DFT results

crystal	symmetry	theory	formation energy [eV/atom]
BaLa4Y4	I4/mmm, no. 139	DFT (r2SCAN)	0.1
Cd2Zn4SeTe5	P3m1, no. 156	DFT-PBEsol	-0.4